First-principles data

Calculations on a random alloy of Ge0.744Sn0.256 (Fd-3m) with r²SCAN yield a volume of 25.8 Å^3/atom. Calculations on a BiSiTe3(0001) slab (P-31m) (outermost layer 3 Te, subsurface Si) with r2SCAN+rVV10 yield a work of cleavage of 16.8 meV/Å² and a direction-averaged surface stress (tensile positive) of 0.1 N/m. Calculations on a HfFeSi(100) slab (Pnma) (outermost layer Hf, subsurface Hf) with r²SCAN yield a vacuum work function of 3.72 eV. Calculations on the (001) surface of chalcopyrite ZnGeSb2 (I-42d) (ending in half a plane of Sb over ZnGe, from the bulk band edges) with HSE06 yield an ionization energy of 4.80 eV. Calculations on Ti on the Al site (Ti_Al) in Ba3Al2F12 (Pnnm) with r2SCAN with HSE06 band edges yield a PL FWHM (300 K, electron capture, initial charge +1) of 0.84 eV. Calculations on a CuCo3(PO4)4(010) slab (Pm) (outermost layer O, subsurface O and CuCoP2O4, from the bulk band edges) with HSE06 yield a CBM depth below vacuum of 7.80 eV. With r²SCAN, we obtain for a pair of Co_Ga and Ga_Co antisite defects in B2 CoGa (charge: 0) a site-exchange energy for two neighboring atoms of 2.24 eV. Calculations on a Cl interstitial (Cl_i) in 2H-WS2 (P63/mmc) with HSE06 yield a (+1/−1) defect level above the top of the valence band of 0.45 eV and a (+1/−1) defect level below the bottom of the conduction band of 1.13 eV. Calculations on F on the O site (F_O) in C15H13ClN2O2S (P-1) (site 2i at 0.43 0.43 0.11) with DD-RSH-CAM yield a (+1/0) defect level above the top of the valence band of 1.67 eV, a (+1/0) defect level below the bottom of the conduction band of 2.83 eV, a (0/−1) defect level above the top of the valence band of 4.18 eV and a (0/−1) defect level below the bottom of the conduction band of 0.33 eV. With r2SCAN with HSE06 band edges, we obtain for Cd on Ag's site in AgCoO2 (P63/mmc) (site 2a at 0 0 0, in the growth that favours it most) (remark: further charges may be stable) an E_form at the VBM (q = +1) of -0.58 eV and an E_form at the VBM (q = -1) of 4.89 eV. With r²SCAN, we obtain for a Sm3MnGaS7(10-10) slab (P63) (outermost layer a half layer of Mn, subsurface 2 S, from the bulk band edges) (remark: 4f levels left out) a CBM depth below vacuum of 3.12 eV. With r2SCAN+rVV10, we obtain for a CuAlCOCl4(001) slab (P-1) (outermost layer 2 Cl, subsurface CuAlCO) a Δz of surface Cl (positive away from the slab center) of 0.01 Å. Calculations on a sillimanite-type LiZn(SO4)F(101) slab (outermost layer O (out of S2O2), subsurface SF (out of SOF) and O, from the bulk band edges) with r²SCAN yield an ionization energy of 8.73 eV. With r²SCAN, we obtain for a H interstitial adjacent to antisite Si on the N sublattice (H_i–Si_N) in beta-Si3N4 a metastable (+2/+1) defect level above the top of the valence band of 1.34 eV, a metastable (+1/0) defect level above the top of the valence band of 0.82 eV, a metastable (0/−1) defect level above the top of the valence band of 4.26 eV and a metastable (−1/−2) defect level above the top of the valence band of 3.46 eV. Calculations on Zr on Dy's site in DyBi2O4I (P4/mmm) (in the growth that favours it most) with r2SCAN with HSE06 band edges yield a ΔHf (EF = E_VBM + Eg/2) of -0.10 eV. With r2SCAN with HSE06 band edges, we obtain for Si on the Ga site (Si_Ga) in CaGa2O4 (P21/c) (site 4e at 0.29 0.61 0.62) a (+1/0) defect level above the top of the valence band of 4.83 eV and a (+1/0) defect level below the bottom of the conduction band of 0.05 eV. With HSE06, we obtain for N on O's site next to P on Si's site in HfSiO4 (I41/amd) a binding energy (EF at midgap, energy cost of separating the pair) of 1.14 eV and a binding energy (neutral defects, energy cost of separating the pair) of 5.21 eV. With r2SCAN+rVV10, we obtain for a H5As3O10(01-1) slab (P-1) (outermost layer a half layer of H, subsurface H and O) a Δz of surface H (positive away from the slab center) of -1.04 Å. Calculations on O on As's site in K3Ag3As2 (R-3m) with r2SCAN+rVV10 with HSE06 band edges yield a (+1/−1) defect level above the top of the valence band of 1.42 eV and a (+1/−1) defect level below the bottom of the conduction band of 0.22 eV. Calculations on a MgCdTe2(001) slab (I-42d) (outermost layer Cd (out of MgCd), subsurface 2 Te, from the bulk band edges) with HSE06 yield an ionization energy of 5.89 eV. With r2SCAN+rVV10, we obtain for SrSb2F12 (P-1) an E_exfol of 17.6 meV/Å², an exfoliation energy E_exf of 27 meV atom⁻¹ and a single-layer ionization energy (IE) of 11.22 eV. Calculations on Tb on the Sr site (Tb_Sr) in BaSr3F8 (Pm-3m) with r2SCAN with HSE06 band edges (remark: further charges may be stable) yield a N_unpaired (excluding 4f, q = +1) of 0.00 and a N_unpaired (excluding 4f, q = 0) of 1. With r²SCAN, we obtain for Sb at infinite dilution in CaAg2Ge2 (I4/mmm) (remark: it replaces Ge; with a chemical potential of -0.09 eV for the replaced atom) an enthalpy of dissolution of the solute from its elemental form of -0.28 eV. With r2SCAN+rVV10 with HSE06 band edges, we obtain for N on the Se site (N_Se) in Sr5SeS4 (C2/m) (in the growth that favours it most) a ΔHf (EF = E_VBM + Eg/2) of 1.43 eV. With HSE06, we obtain for an Al2(CN2)3(10-11) slab (R-3c) (outermost layer N, subsurface CN, from the bulk band edges) an ionization energy of 8.29 eV. Calculations on N on the O site adjacent to Ca on the Ga site (N_O–Ca_Ga) in β-Ga2O3 with HSE06 (remark: Ca_Ga–N_O(+1) has rearranged away from the named sites; the host may rearrange around Ca_Ga–N_O(+1)) yield a binding energy (EF at midgap, energy cost of separating the pair) of -0.22 eV. Calculations on O vacancy in SrAs2O6 (P-31m) with r2SCAN with HSE06 band edges yield a (−1/−2) defect level above the top of the valence band of 4.77 eV and a (−1/−2) defect level below the bottom of the conduction band of 0.82 eV. With r2SCAN+U, we obtain for the (010) surface of VSiO3 (C2/c) (ending in VO2 over VSi2O2) a Δz of surface V (positive away from the slab center) of -0.17 Å and a Δz of surface O (positive away from the slab center) of -0.02 Å. With r2SCAN with HSE06 band edges, we obtain for C on the N site (C_N) in Y3ONS2 (C2/m) a number of unpaired electrons per defect of charge +2 of 1, a number of unpaired electrons per defect of charge +1 of 2, a number of unpaired electrons per defect of charge 0 of 1 and a number of unpaired electrons per defect of charge -1 of 0.00. With r2SCAN+rVV10 with HSE06 band edges, we obtain for La on Sr's site in SrMg2Bi2 (P-3m1) (in the growth that favours it most) an E_form at the VBM (q = +1) of -0.76 eV and an E_form at the VBM (q = 0) of 0.36 eV. With r2SCAN+rVV10, we obtain for a La2Pd2Bi(110) slab (P4/mbm) (outermost layer La, subsurface 2 Bi) a vacuum work function of 3.02 eV. With HSE06, we obtain for the (110) surface of ZnMo2O4 (Fd-3m) (ending in half a plane of MoO2 over ZnMoO2, MoO2 and ZnMoO2, from the bulk band edges) a CBM depth below vacuum of 2.08 eV.